Simulation summary

crystal  system  method  remark  potential energy with respect to the substrate at rest and the projectile at infinite separation [eV]
silanol-bearing (4.9 single SiOH per nm²) α-cristobalite SiO2(101) given 4.9 HCl per nm²  one impact of a neutral 25 eV Ar atom, incident along the surface normal, on a trajectory passing 1.69 Å from the H atom 0.7 Å above the top and 1.79 Å from the O atom at the top, substrate at 0 K, at the moment of maximum force on the projectile  r2SCAN  not checked against measurements; one trajectory, not a mean  14.03